Computed values

Task: estimate the PET-MAD-S 1.6 (machine-learned potential) result for CaSnSSe (Pmm2).
Answer: shear modulus (Hill average) 26.92 GPa, Young's modulus (Hill average) 67.49 GPa, Poisson's ratio (Hill average) 0.254, longitudinal speed of sound in a polycrystal 4.337 km/s, transverse speed of sound in a polycrystal 2.492 km/s and elastic Debye temperature 278.7 K

Task: estimate the PET-OMAD-S (machine-learned potential) result for CaIrRuSn2 (I-4m2).
Answer: lowest optical phonon at the zone centre (negative if imaginary) 65.35 cm⁻¹

Task: estimate the PET-OMat-S (machine-learned potential) result for intermetallic MoNi2 (Fd-3m).
Answer: bulk modulus 232 GPa

Q: What does r²SCAN+D3(BJ) give for KGaGeS4 (I-4) (remark: doubtful)?
A: The mean electron effective mass is 0.50 m_e.

Q: What does SevenNet-0 (machine-learned potential) give for Zr2N (P-3m1)?
A: The energy relative to the P42/mnm structure is -27.38 meV/atom.

Task: estimate the SevenNet-0 (machine-learned potential) result for L12 FeCu3 (remark: not the ground state).
Answer: bulk modulus 135 GPa

Task: estimate the PBEsol+D3 result for Ba2SeTe (R-3m).
Answer: volume 38 Å³/atom

Q: What does r²SCAN give for V2WGe2Si4 (C222)?
A: The formation energy is -0.2 eV/atom.

Task: estimate the PET-OMat-S (machine-learned potential) result for Lu4SnC2Sb (P-6m2) (remark: without LO-TO splitting).
Answer: highest zone-center phonon frequency 471 cm-1

Task: estimate the GW (G0W0@PBE) result for the lithium beryllium phosphide LiBeP (P4/nmm) (+1.5% strain along the [001] axis, no transverse cell relaxation).
Answer: calculated band gap 2.0 eV

Task: estimate the vdW-DF3-opt1 result for cubic Na3Sb (Fm-3m) (+1% uniaxial strain along [001], other dimensions held).
Answer: calculated band gap 0.5 eV
Experimentally, Na3Sb (hexagonal, P63/mmc) has a band gap of 1.1 eV (n-type photocathode).

Q: What does r²SCAN give for LiAg2SbS4 (I-4)?
A: The lowest optical phonon at the zone centre (negative if imaginary) is 28.03 cm⁻¹.